DFT results

r2SCAN run on CuFeSeTe [Pmm2] (remark: doubtful: it includes the strain energy of another functional's geometry) finished: formation energy = -0.26 eV per atom
PET-OMAD-S (machine-learned potential) run on CsRbZrCl6 [F-43m], +1.6% uniaxial strain along [110], other dimensions held finished: elastic strain energy = 0.463 meV/atom, stress along the uniaxial loading direction (positive for tension) = 0.287 GPa
PBE run on PbCdS2 [Cm] finished: mean atomic volume = 23.8 Å³/atom
PW91+SOC run on NbMoS4, 2D sheet (remark: doubtful: it includes the strain energy of another functional's geometry) finished: formation energy = -0.97 eV per atom
LDA run on ZnCd3S3Se [P1], P1 order with 46% unlike pairs (remark: doubtful: it includes the strain energy of another functional's geometry) finished: formation energy = -0.67 eV per atom
LDA run on Ni2In3 [P-3m1], +1.5% biaxial strain in the (11-20) plane (remark: doubtful) finished: elastic strain energy = 4.481 meV/atom
optB88-vdW run on TlGaSTe [Fmmm] finished: mean atomic volume = 28.0 Å³/atom
PBEsol run on Al4HfNbC5 [R3m] finished: formation energy = -0.35 eV per atom
PBE run on Cr2CN [R-3m], spins alternating (11-20) planes finished: magnetic moment = 0.01 Bohr magnetons per atom
r2SCAN+D3(BJ) run on GaB5N4P2 [Amm2] finished: density of electronic states g(E) within roughly 0.4 eV on either side of the Fermi level = 0.114 states/eV per atom
PBE+D3(BJ) run on ordered Mg0.5Zn0.5O [P3m1] (remark: without LO-TO splitting) finished: ω_max(Γ) = 533 1/cm
r2SCAN run on Li2TaNbO6 [R-3] (remark: doubtful: it includes the strain energy of another functional's geometry) finished: formation energy = -2.90 eV per atom
PBEsol run on scandium aluminate [R3c] finished: hole conductivity effective mass (directional harmonic mean) = 1.085 m0, Voigt–Reuss–Hill shear modulus = 103.3 GPa, isotropic Young's modulus in the Voigt–Reuss–Hill (VRH) scheme = 262.3 GPa, second-order elastic constant C11 = 382.5 GPa, second-order elastic constant C12 = 177.4 GPa; vs measured: ScAlO3 (perovskite, Pnma): shear modulus = 140 GPa (isotropic aggregate)
PBEsol run on Fe4Co3Ni [P4/mmm], +1.12% shear strain between [100] and [001] finished: density of electronic states g(E) within roughly 0.2 eV on either side of the Fermi level = 0.951 states/eV per atom, spin polarization near EF = -68.99 %, max. atomic spin moment ms = 2.766 Bohr magnetons, elastic strain energy = 0.604 meV/atom, shear stress = 1.565 GPa
PET-OMat-S+D3(BJ) (machine-learned potential) run on ScSbSe2Te, sheet, +0.5% biaxial strain in its plane finished: lowest zone-centre optic mode frequency (negative when imaginary) = 51.05 1/cm
PBE run on ordered ZrS1.5Se0.5 [P3m1] (remark: doubtful) finished: density of electronic states g(E) within roughly 0.2 eV on either side of the Fermi level = 0.209 states/eV per atom
PBE run on Ti4Al2CO [P-3m1] (remark: doubtful: it includes the strain energy of another functional's geometry) finished: formation energy = -1.10 eV per atom
PBEsol run on HfTi3C2N2 [Pmm2], -3% uniaxial strain along [010] finished: maximum first-shell C–neighbour separation r_max = 2.211 Å, avg. transverse strain εT = 0.593 %
r2SCAN+D3(BJ) run on MgSnO2 [P4mm], at 2 GPa finished: effective mass of electrons = 1.15 m0
PBE+D3(BJ) run on In3GaSe3S [P3m1] finished: lowest zone-centre optic mode frequency (negative when imaginary) = 17.14 1/cm
PBEsol run on GeBi2S4, 2D sheet, on the lattice of GeBi2Se4 (remark: doubtful) finished: WF = 6.17 eV
PBEsol run on Pt2Ge [P6_3/mmc], at 4.5 GPa finished: density of electronic states g(E) within roughly 0.2 eV on either side of the Fermi level = 0.580 states/eV per atom
HSE06@PBE run on sodium hexafluoroindate [Fm-3m], at 20 GPa finished: calculated smallest direct gap = 7.569 eV
r2SCAN run on MoGeC2 [P3m1] finished: mean atomic volume = 12.4 Å³/atom